Computed values

When neutral V_F in CeSF (P4/nmm, tetragonal) (24-atom cell) is calculated with HSE06, the net spin moment of the cell is 8.832 μB.

When Cr2RhN (R3m, rhombohedral) is calculated with PBEsol, the bulk modulus is 308 GPa.